First-principles data

Within r²SCAN, YNbO4 (C2/m, monoclinic) is found to have a gap slope with pressure of 12.5 meV/GPa, a theoretical gap slope with log volume of -1.84 eV and a hydrostatic bulk modulus of 147 GPa.